HSE run on PdCo2Fe3(110) surface in P4/mmm, 5.8 Å film (remark: doubtful: it includes the strain energy of another functional's geometry) finished: surface energy = 2.06 J/m²